[hybrid DFT (HSE06)] monoclinic Tl₂SeSO₄F₂ (#6): avg. distance from Se to its 2 NNs = 1.641 Å, avg. distance from S to its 2 NNs = 1.464 Å
[DFT (r2SCAN)] tetragonal CaMg₂Cu₄(100) surface (#140), 7.7 Å film: work function φ = 3.91 eV
[DFT (LDA)] orthorhombic RuRh₂NiAl₄ (#38), neutral Ni-on-Rh antisite defect (Ni_{Rh}) (site 1 of 2), 32-atom cell: density of electronic states g(E) within roughly 0.4 eV on either side of the Fermi level = 0.364 states/eV per atom
[DFT (PBEsol)] orthorhombic Al₂GeO₅ (#63): effective mass of electrons = 0.43 m0
[hybrid DFT (HSE06)] CuPN2 (I-42d), Mo substituting for P, 10% Mo: theoretical maximum gap around the Fermi energy = 1.884 eV, theoretical energy of the lowest unoccupied state relative to the highest occupied state = 1.884 eV, total spin magnetic moment of the cell = 1 μB
[hybrid DFT (HSE06)] tetragonal Ti₆MoCu(100) surface (#139), 8.6 Å film: work function φ = 3.91 eV
[r²SCAN+SOC] hexagonal BaPtZn(112̄0) surface (#194), 4.4 Å film (remark: doubtful): density of electronic states g(E) within roughly 0.2 eV on either side of the Fermi level = 0.441 states/eV per atom
[HISS] scheelite-type YVO₄ (#88), Gd incorporated on the Y sublattice (Gd_{Y}), 1 in 4: theoretical maximum gap around the Fermi energy = 5.369 eV, theoretical energy of the lowest unoccupied state relative to the highest occupied state = 5.369 eV, total spin magnetic moment of the cell = 7 μB, maximum local spin moment = 6.949 μB [observed: undoped YVO4 (I41/amd): band gap = 3.8 eV]
[DFT (r2SCAN)] tetragonal ordered InP₀.₂As₀.₄Sb₀.₄(100) surface (#119), 4.4 Å film: IP = 4.88 eV
[DFT (r2SCAN)] tetragonal VIr₃In₂(101) surface (#123), 11.2 Å film: density of electronic states g(E) within roughly 0.2 eV on either side of the Fermi level = 0.579 states/eV per atom
[DFT (LDA)] triclinic Li₂TlMnBr₆(100) surface (#2), 5.2 Å film (remark: doubtful: the cells may differ in a second way, such as a distortion that only some of them made, so their differences needn't come from the stated change): theoretical energy gap = 0.00 eV
[DFT (LDA)] gamma-InSe (R3m), Sn substituting for Se (site 2 of 2), 1 in 14: total spin magnetic moment of the cell = 0.009 μB, maximum local spin moment = 0.001 μB
[DFT (PBEsol)] hexagonal ZrAuIn (#186), W incorporated on the Zr sublattice (W_{Zr}), 1 in 12: substitution energy = 3.37 eV
[hybrid DFT (HSE06)] cubic Sc₆Al₂O(111) surface (#225), 15.2 Å film: density of electronic states g(E) within roughly 0.2 eV on either side of the Fermi level = 0.793 states/eV per atom
[MS-PBEl] cubic TiC, Lu incorporated on the Ti sublattice (Lu_{Ti}), 1 in 16: density of electronic states g(E) within roughly 0.4 eV on either side of the Fermi level = 0.151 states/eV per atom
[DFT (r2SCAN)] tetragonal InPO₄ (#82): unit-cell edge length a = 5.211 Å, cell parameter along the c axis = 7.652 Å
[TM] monoclinic RuFeIr₃(100) surface (#12), 9.7 Å film: density of electronic states g(E) within roughly 0.2 eV on either side of the Fermi level = 1.140 states/eV per atom, spin polarisation in the vicinity of the Fermi level = -4.28 %, maximum local spin moment = 2.684 μB
[r²SCAN+rVV10] Cu2ZrSSeTe (P-1), neutral Cu-on-S antisite, 24-atom cell: total spin magnetic moment of the cell = 1 μB, maximum local spin moment = 0.178 μB
[DFT (r2SCAN)] Ba5CaMg4 (P4/mmm), In substituting for Mg (site 2 of 2), 1 in 16: unit-cell edge length a = 4.339 Å, cell parameter along the c axis = 23.49 Å, avg. dopant–NN distance (8 neighbors) = 3.677 Å, relative change in volume per atom = -0.528 %
[DFT (PBEsol)] BaSrTi2Sn4O12 (I4mm): calculated density = 6.307 g/cc, ⟨dNN⟩ = 2.088 Å, unit-cell edge length a = 5.630 Å, cell parameter along the c axis = 16.41 Å, avg. distance from Ba to its 12 NNs = 2.826 Å, avg. distance from Sr to its 12 NNs = 2.811 Å
[hybrid DFT (HSE06)] monoclinic Hf₃Nb₃TiC₇ (#8), neutral C monovacancy (V_{C}) (site 3 of 7), 42-atom cell, from the pure elements (remark: doubtful: it includes the strain energy of another functional's geometry): defect formation enthalpy ΔHf = 0.14 eV
[r²SCAN+D3(BJ)] TiSn3S8 (P2/m), sheet, 2 layers: hole effective mass (harmonic mean over directions) = 0.360 m0
[DFT (PBEsol)] Y2NiPdAs2 (Pmc21): cell volume per atom = 18.5 Å3/atom
[DFT (PBEsol)] orthorhombic InBi (#64), neutral Bi-on-In antisite defect (Bi_{In}), 32-atom cell: average outward displacement of the defect's nearest neighbors = 0.006 Å, max. displacement of host atoms = 0.162 Å